Computed values

Q: What does r2SCAN-D4//ωB97X-D3(BJ) give for the reaction PbH4(g) → PbH3(g) + H(g) (remark: not checked against measurements)?
A: The D_0 is 2.73 eV.

Q: What does r2SCAN-D4//ωB97X-D3(BJ) give for the gas-phase diatomic BeBr dissociating to Be + Br (remark: not checked against measurements)?
A: The D_0 is 3.62 eV.

Task: estimate the CCSD(T)//ωB97X-D3(BJ) result for the gas-phase dissociation Mg(OH)(OiPr) → Mg(OH) + OiPr (remark: not checked against measurements).
Answer: D_0 4.25 eV

Q: What does r2SCAN-D4//ωB97X-D3(BJ) give for the gas-phase dissociation Hf(EtCp)(NMe2)2 → Hf(NMe2)2 + EtCp (remark: not checked against measurements)?
A: The D_0 is 4.35 eV.

Task: estimate the r2SCAN-D4//ωB97X-D3(BJ) result for the gas-phase dissociation Si(NMe2)3(OH) → Si(NMe2)2(OH) + NMe2 (remark: not checked against measurements).
Answer: D_0 3.87 eV

Q: What does B2GP-PLYP-D3(BJ)//ωB97X-D3(BJ) give for the gas-phase dissociation EtCpH → C7H9 (SMILES C[CH]C1=CC=CC1) + H (parent molecule: 1-ethylcyclopentadiene) (remark: not checked against measurements; spin-contaminated)?
A: The D_0 is 3.34 eV.

Task: estimate the CCSD(T)//ωB97X-D3(BJ) result for the Ni + PF3 dissociation channel of the isolated Ni(PF3) molecule (remark: not checked against measurements; some of this molecule's thresholds have a large triples correction).
Answer: D_0 1.79 eV

Task: estimate the r2SCAN-D4//ωB97X-D3(BJ) result for the gas-phase dissociation InMe(vinyl) → In(vinyl) + CH3 (remark: not checked against measurements).
Answer: D_0 1.04 eV

Q: What does PBE0-D3(BJ)//ωB97X-D3(BJ) give for the gas-phase dissociation MgMe(NH2) → Mg(NH2) + CH3 (remark: not checked against measurements)?
A: The D_0 is 2.60 eV.

Q: What does CCSD(T)//ωB97X-D3(BJ) give for the gas-phase dissociation Mo(NMe2) → Mo + NMe2 (remark: not checked against measurements)?
A: The D_0 is 2.24 eV.

Task: estimate the PBE0-D3(BJ)//ωB97X-D3(BJ) result for the gas-phase dissociation CH2FCl → CHFCl + H (remark: not checked against measurements).
Answer: D_0 4.01 eV

Q: What does r2SCAN-D4//ωB97X-D3(BJ) give for Mo(CF3)F5 → MoF5 + CF3 (gas phase) (remark: not checked against measurements)?
A: The D_0 is 1.17 eV.

Q: What does ωB97M-V//ωB97X-D3(BJ) give for the gas-phase dissociation SiMe2(OSiH3) → SiMe(OSiH3) + CH3 (remark: not checked against measurements)?
A: The D_0 is 2.19 eV.

Q: What does ωB97M-V//ωB97X-D3(BJ) give for the reaction SbFBr(g) → SbBr(g) + F(g) (remark: not checked against measurements)?
A: The D_0 is 4.31 eV.

Q: What does ωB97M-V//ωB97X-D3(BJ) give for the gas-phase dissociation CH2=CMeCOOMe → CH3C(CH2)CO2 + CH3 (parent molecule: methyl methacrylate) (remark: not checked against measurements)?
A: The D_0 is 3.76 eV.

Q: What does B2GP-PLYP-D3(BJ)//ωB97X-D3(BJ) give for the gas-phase dissociation HtBu-amd → tBu-amd + H (parent molecule: N,N'-di-tert-butylacetamidine) (remark: not checked against measurements)?
A: The D_0 is 4.22 eV.

Q: What does CCSD(T)//ωB97X-D3(BJ) give for the gas-phase dissociation SeMe(SMe) → SeMe + SMe (remark: not checked against measurements)?
A: The D_0 is 2.37 eV.

Q: What does r2SCAN-D4//ωB97X-D3(BJ) give for the gas-phase dissociation SnCpMe3 → SnCpMe2 + CH3 (remark: not checked against measurements)?
A: The D_0 is 2.58 eV.

Task: estimate the r2SCAN-D4//ωB97X-D3(BJ) result for the gas-phase dissociation Sn(OH)(dmap) → Sn(dmap) + OH (dmap: 1-dimethylamino-2-propoxo) (remark: not checked against measurements).
Answer: D_0 4.06 eV

Q: What does B2GP-PLYP-D3(BJ)//ωB97X-D3(BJ) give for the gas-phase dissociation GeMe3(acac) → GeMe3 + acac (acac: acetylacetonato) (remark: not checked against measurements)?
A: The D_0 is 3.49 eV.

Q: What does r2SCAN-D4//ωB97X-D3(BJ) give for the Cu + NH3 dissociation channel of the isolated Cu(NH3) molecule (remark: not checked against measurements)?
A: The D_0 is 0.72 eV.

Task: estimate the PBE0-D3(BJ)//ωB97X-D3(BJ) result for the gas-phase dissociation CFI → CI + F (remark: not checked against measurements).
Answer: D_0 4.90 eV

Q: What does ωB97M-V//ωB97X-D3(BJ) give for the gas-phase dissociation RuH3 → RuH2 + H (remark: not checked against measurements)?
A: The D_0 is 2.50 eV.

Task: estimate the B2GP-PLYP-D3(BJ)//ωB97X-D3(BJ) result for the Zn + OH dissociation channel of the isolated Zn(OH) molecule (remark: not checked against measurements).
Answer: D_0 1.80 eV